First-principles data

1. O₁ on bare anatase TiO2(101): r²SCAN+rVV10 nearest-neighbour distance to O at the preferred adsorption site 1.44 angstrom, height above the topmost atom of the clean surface at the most stable adsorption site 0.09 angstrom, atoms-in-molecules (AIM) charge at the lowest-energy site -0.54 e, absolute value of the Hirshfeld-projected spin moment on the adatom, most stable site 0.00 μ_B